[RPBE//r2SCAN+rVV10] clean tungsten (110) surface, reaction Ta(NtBu)(NMe2)3 → Ta(NMe2)3* + NtBu* (Ta(NtBu)(NMe2)3 = (tert-butylimido)tris(dimethylamido)tantalum), 1.13 nm² supercell (remark: r2SCAN+rVV10 missed its lab check on barriers; crowded by its periodic images): activation barrier (from the adsorbed state) = 0.98 eV, transition-state energy (relative to the separated reactants) = 0.66 eV
[HSE06 on r2SCAN geometries] a-InGaZnO (In:Ga:Zn = 5:1:6), Ga atom (bonded to 4 O; 3.15 Å from the defect) at interstitial H (charge -1; as H on metal; nearest metals In at 1.9 Å, Zn at 1.9 Å, Zn at 2.4 Å, In at 2.5 Å and Ga at 3.2 Å) (remark: such values missed their lab check; a learned potential made the glass; usually not the lowest form at this charge): quadrupole coupling C_Q of ⁷¹Ga = -19.2 MHz
[HSE06 on r2SCAN+rVV10 geometries] a free-standing (001) film of 8 cation layers cut from monoclinic (P21/c) HfO2, bare (remark: this method missed its lab check; the k-mesh can miss a band edge): ionisation energy (from the bulk band edge, mean of both faces) = 8.47 eV
[PBEsol on r2SCAN+rVV10 geometries] freestanding (110)-oriented film of TiO2 in the α-PbO2 structure (Pbcn, 3 cation layers thick), Miller indices referred to a 4.5 × 5.5 × 4.9 Å cell, clean surface (remark: not checked against measurements; these methods wrongly put other TiO2 phases below rutile): energy relative to the bulk rutile (P42/mnm) phase = 332.7 meV per cation, energy of the crystal that it was cut from relative to the bulk rutile (P42/mnm) phase = -23.0 meV per cation